Calculated properties

| Compound | Space group | System | Functional | Remark | Specific surface energy [J/m^2] |
|---|---|---|---|---|---|
| (100)-oriented barium chlorate surface | #43 | - | r²SCAN | - | 0.31 |
| spinel ZnIn2O4 | Fd-3m | (310) surface | r²SCAN | may be polar | 1.34 |
| (10-2)-oriented Ag3NiF6 surface | #14 | - | r²SCAN | - | 0.50 |
| (310)-oriented La8Ge5Te surface | #82 | - | r²SCAN | - | 0.90 |
| (103)-oriented Ti3Zn2 surface | #139 | - | r²SCAN | - | 1.99 |
| (010)-oriented Hg2CdS3 surface | #9 | - | r2SCAN+rVV10 | - | 0.42 |
| (100)-oriented Sr3Ni4Zn4 surface | #71 | non-spin-polarized | r²SCAN | - | 0.85 |
| (131)-oriented lithium metaplumbate surface | #15 | - | r²SCAN | - | 0.72 |
| (100)-oriented SiI2Br surface | #62 | - | r2SCAN+rVV10 | - | 0.11 |
| Ti3ZnO | Cmcm | (131) surface | r²SCAN | - | 2.04 |
| (0001)-oriented Hf5Si3 surface | #193 | - | r²SCAN | - | 2.05 |
| (310)-oriented Na3LaO3 surface | #221 | - | r²SCAN | - | 0.73 |
| (100)-oriented Cd4Te3Se surface | #31 | - | r2SCAN+rVV10 | - | 0.35 |
| (10-12)-oriented NiAs-type titanium monoantimonide surface | - | - | r²SCAN | - | 1.15 |
| (100)-oriented ScNb2O6 surface | #136 | - | r²SCAN | - | 0.85 |
| (10-10)-oriented Ti5CuSb3 surface | #193 | - | r²SCAN | - | 1.24 |